Calculated properties

Sr$_2$SnSe$_3$ (Pnma) | r2SCAN+rVV10 | net magnetization 0.0 μ_B/atom
NaBa$_2$CuO$_4$ (I4/mmm) | HSE | calculated band gap 2.3 eV
GaCrS$_2$ (Cm) | r2SCAN+rVV10 | crystallographic density D$_x$ 3.95 g/cc | crystal binding energy relative to isolated atoms 3.94 eV atom⁻¹
Li$_3$Al$_2$ (R$\bar{3}$m) | r²SCAN | calculated band gap 0.0 eV
Mg2Rh5SiB2 (P4/mbm) | r²SCAN | formation energy -0.8 eV atom⁻¹
CsCu$_2$Ti$_2$Te$_8$ (Cm) | r2SCAN+rVV10 | max. plasma freq. 3.32 eV | ω$_p$,max/ω$_p$,mid 1.3
sulvanite-type Cu$_3$VSe$_4$ | r²SCAN | static relative permittivity 8
GaHfS$_4$Cl (Pmmn) | HSE | calculated smallest valence-to-conduction band separation at the same k-point 1.73 eV
GaSeI (P3m1) | r2SCAN+D4 | formation energy -0.6 eV atom⁻¹
Tc4Rh3B2C2 (Fmmm) | r²SCAN | net magnetization 0.0 μ_B/atom
LaYb (Pm$\bar{3}$m) | r2SCAN with the coupling to phonons | r2SCAN Sommerfeld coefficient 12.92 mJ/(mol K²)
CsPt$_6$P$_2$ (I4/mmm) | r²SCAN | formation energy -0.5 eV atom⁻¹